Calculated properties

1. TbSc4S5 in R-3m, No. 166: r²SCAN with the coupling to phonons linear specific heat coefficient at the r2SCAN level 16.66 mJ/(mol K²)
2. Ba5In3Ga2Bi in P-6m2: DFT-r2SCAN ΔHf -0.69 eV/atom
3. Os4AlSi3 in Im-3m, No. 229: DFT-r2SCAN cell volume per atom 12.8 Å3/atom
4. CsPb2Ta3O10 in Amm2, gap: HSE06, wavelength: 589, thickness: 500: DFT-r2SCAN theoretical Kane energy parameter of the lowest vertical band-to-band transition 0.01 eV
5. BiHfSbO6 in P312, No. 149: DFT-r2SCAN volumetric mass density 8.07 g/cm^3, formation energy with respect to competing phases 80 meV atom⁻¹, cohesive energy (E_coh) 5.33 eV/atom
6. MnInAsSe in R3m, No. 160: DFT-HSE06 theoretical smallest direct gap 1.41 eV
7. MgSeS in Pmn21: r²SCAN+rVV10 ΔHf -1.02 eV/atom
8. Ru2BeO in P3m1, No. 156, spin-restricted: DFT-r2SCAN volumetric mass density 9.02 g/cm^3, cohesive energy (E_coh) 6.14 eV/atom, density of states at the Fermi energy 0.398 per eV per atom